Computed values

- WCl$_5$ precursor or reactant on a fluorinated monoclinic ZrO$_2$($\bar{1}$11) surface with 18.0 fluorine atoms per nm², non-dissociative adsorption, θ = 0.75 nm⁻²: r²SCAN+rVV10 (remark: the surface is metastable, as it has a lower form; a bond of the surface opens) shortest adsorbate–surface Cl–Zr distance 2.65 angstrom, shortest adsorbate–surface W–F distance 2.17 angstrom, largest W-Cl bond length change, adsorbed minus free molecule 0.222 angstrom